DD-RSH-CAM gives a W dopant on a Hf site in HfO2 (Pca21, #29) an emission FWHM at 300 K for electron capture in charge state +2 of 0.70 eV.